Calculated properties

With DFT-HSE06, we obtain for Ti replacing Al neighboring Be replacing Al in wurtzite AlN in P6_3mc (charge -1, spin 1/2, about Cs symmetry, nucleus: Al with 4 N at 1.85 to 1.90 Å, 3.22 Å from the atom with the most spin, mean of 2 alike) (remark: the isotropic part lacks core polarization) an isotropic component of the aluminum-27 hyperfine interaction of 8.58 MHz and a ²⁷Al anisotropic hyperfine constant b (A∥ = a + 2b) of 0.86 MHz. With r2SCAN on HSE06 geometries, we obtain for Ga on Al's site next to Si on Al's site in α-Al2O3 in R-3c (charge 0, spin 1/2, about C3 symmetry, nucleus: Al with 6 O at 1.84 to 2.01 Å, 3.31 Å from the atom with the most spin, mean of 3 alike) (remark: this charge is never the stable one; the isotropic part lacks core polarization) an isotropic component of the aluminum-27 hyperfine interaction of 5.83 MHz and a ²⁷Al anisotropic hyperfine constant b (A∥ = a + 2b) of 0.54 MHz.